Computed values

With HISS, we obtain for the (112̄0) face of Cu₂Sb₃ (R3̄c, No. 167) (14.0 Å slab) (remark: doubtful) an average DOS within approximately ±0.2 eV of the Fermi level of 0.287 states/eV per atom. With r²SCAN-L, we obtain for fluorite O₂Pa an average DOS within approximately ±0.2 eV of the Fermi level of 0.845 states/eV per atom and a ⟨vF⟩ of 2.010 10⁵ m/s. Calculations on AuHfTa (P4/nmm, No. 129) with DFT (PBEsol) yield an average DOS within approximately ±0.2 eV of the Fermi level of 0.793 states/eV per atom, a G_Hill of 68.94 GPa, a VRH Young's modulus of 182.4 GPa, a C11 of 226.0 GPa, a C12 of 141.0 GPa and a C13 of 138.0 GPa. With HSE06 hybrid DFT, we obtain for the (10-10) surface of ScZr2N3 (P-3m1) (8.3 Å film) an average DOS within approximately ±0.2 eV of the Fermi level of 0.299 states/eV per atom.